Calculated properties

crystal; symmetry; system; theory; result
KZnInCl6; C2, No. 5; -; HSE06 hybrid DFT; "unit-cell edge length a 6.504 Å; b lattice parameter 11.27 Å; c-axis lattice parameter 7.011 Å; theoretical density 2.792 g/cm^3; average nearest-neighbor distance ⟨d_NN⟩ 2.564 Å; average nearest-neighbor distance around In (CN = 6) 2.528 Å"
barium disilicide; P4332, No. 212; N dopant on a Si site, 6.25% N substitution; r2SCAN meta-GGA; "unit-cell edge length a 6.667 Å; average distance from the dopant site to its 3 nearest neighbors 1.978 Å; volume change per atom -3.220 %"
SrNiSiN; P4/nmm, No. 129; -; r2SCAN meta-GGA; "unit-cell edge length a 3.773 Å; c-axis lattice parameter 8.702 Å"
GaAl3P4; Pmm2, No. 25; -; r2SCAN meta-GGA; "unit-cell edge length a 3.866 Å; b lattice parameter 7.732 Å; c-axis lattice parameter 5.466 Å"
Au6Ag; P4/mmm, No. 123; -; r2SCAN meta-GGA; "unit-cell edge length a 4.022 Å; c-axis lattice parameter 8.135 Å"
chalcopyrite copper aluminum sulfide; -; Te dopant on a S site, 1 of 16 replaced; r2SCAN meta-GGA; "unit-cell edge length a 5.349 Å; c-axis lattice parameter 10.56 Å; average distance from the dopant site to its 4 nearest neighbors 2.544 Å; volume change per atom 3.054 %"
Ga2AlAs3; P3m1, No. 156; -; r2SCAN meta-GGA; "unit-cell edge length a 4.011 Å; c-axis lattice parameter 19.63 Å"
rubidium calcium hydride; Pm-3m, No. 221; Y dopant on a Ca site, 12.5% Y substitution; r2SCAN meta-GGA; "unit-cell edge length a 4.508 Å; average distance from the dopant site to its 6 nearest neighbors 2.198 Å; volume change per atom -0.474 %"